Calculated properties

## tetragonal Fe₅Ga₂Si [I4/mmm, tetragonal], +1.5% biaxial strain in the (001) plane, other dimensions held
r2SCAN results
D(E) averaged from about 0.2 eV below to about 0.2 eV above EF: 0.938 states/eV per atom
spin polarization around the Fermi energy: -53.64 %
largest single-site spin moment (m_max): 2.602 μB

## orthorhombic OsRhPtNi [Pmmm, orthorhombic]
r2SCAN results
D(E) averaged from about 0.2 eV below to about 0.2 eV above EF: 1.360 states/eV per atom
Fermi-surface average of vF: 3.346 10⁵ m/s